First-principles data

Crystal	Space group	Case	Theory	HSE06 diffusion barrier for interstitial hydrogen along the most favourable path [eV]
InAlO<sub>3</sub>	C2/m	ion: H, by: interstitial, directions: 1	a search for hops corrected in HSE06 (with a learned potential, which alone relaxed some or all structures)	0.3
sodium germanate	Cmc2<sub>1</sub>	ion: H, by: interstitial, directions: 1	a search for hops corrected in HSE06 (with a learned potential, which alone relaxed some or all structures)	0.31